First-principles data

Rb2PtGe2 (P-1) / r2SCAN+rVV10 / density: 5.86 g/cm³ / energy above competing phases: 98 meV/atom / cohesive energy: 3.44 eV/atom / states at Fermi level: 0.53 per eV per atom
monoclinic La5Ni2Si3 (P21/m) / DFT-r2SCAN / volume: 24.7 Å³/atom
triclinic Zn11InTe8Se4 (P1) / r2SCAN+rVV10 / density: 5.61 g/cm³ / energy above competing phases: 57 meV/atom / cohesive energy: 2.73 eV/atom
tetragonal Ru3Al2 (I4/mmm), (1 0 5) surface plane, slab: large / DFT-r2SCAN / adsorption energy of F by r2SCAN: -1.09 eV